| Formula | Symmetry | Method | Atomic volume [Å³/atom] |
|---|---|---|---|
| La2Ni4Zn5 | Fmmm, #69 | DFT (r2SCAN) | 16.8 |
| AuIn2Ga | R3m | DFT (r2SCAN) | 23.4 |
| SrMnC | P4/nmm, #129 | r2SCAN+rVV10 | 18.2 |
| Cs2Tb2HfTe6 | C2/m, #12 | r2SCAN+rVV10 | 40.0 |
| CoGa2TeO8 | Cmmm, #65 | r2SCAN+U | 10.0 |
| Ca4Ru | Ibam, #72 | r2SCAN+rVV10 | 33.6 |
| Co2Ga3 | P-3m1 | DFT (r2SCAN) | 13.5 |
| Rb2Cm3O6 | C2/m, #12 | DFT (r2SCAN) | 19.8 |
| C16H11N2OP | P-1, #2 | r2SCAN+rVV10 | 9.9 |
| MgNi4Si2 | I4/mcm, #140 | DFT (r2SCAN) | 12.4 |
| Cs4NaPu3O12 | I4/m, #87 | r2SCAN+U | 17.3 |
| Y5Al2Sb | I4/mcm, #140 | DFT (r2SCAN) | 27.2 |
| Zr4CoCu | P4/mmm, #123 | DFT (r2SCAN) | 19.0 |
| Au2AlBi | R-3m, #166 | DFT (r2SCAN) | 21.4 |
| Rb4AgBr3 | Cmmm | r2SCAN+rVV10 | 41.3 |
| Th3Ni5 | P-62m, #189 | DFT (r2SCAN) | 18.3 |